DFT results

1. Rh6PtCu (space group C2/m): DFT-HSE06 volume per atom 13.5 Å^3/atom
2. MgMo5Se8 (space group F-43m): DFT-r2SCAN volume per atom 21.6 Å^3/atom
3. monoclinic IrPbTe4 (space group P2/m): r²SCAN+rVV10 volume per atom 27.8 Å^3/atom
4. cubic Sr2TiSnO6 (space group Fm-3m): DFT-PBEsol volume per atom 12.6 Å^3/atom
5. monoclinic Sn4SeS3 (space group Pm), -2.4% equibiaxial strain in (010): PET-MAD-S 1.6 (machine-learned potential) volume per atom 25.0 Å^3/atom
6. rhombohedral AlGa6As7 (space group R3m): DFT-HSE06 volume per atom 22.9 Å^3/atom
7. Pb4CdTe5 (space group I4/mmm): BLYP volume per atom 37.2 Å^3/atom
8. SrCuCd2F8 (space group Cmmm): DFT-r2SCAN volume per atom 15.4 Å^3/atom